DFT results

At the PBE level, CrNbO4 (chromium niobate) (No. 65) ([010] axis strained uniaxially by +1.5%) shows a density of states N(E) averaged over approximately E_F ± 0.2 eV of 0.166 states/eV per atom, a spin polarization near the Fermi level of 92.82 %, a largest single-site spin moment (m_max) of 2.327 μ_B, an elastic strain energy of 2.412 meV per atom and a uniaxial stress (tension positive) of 4.552 GPa.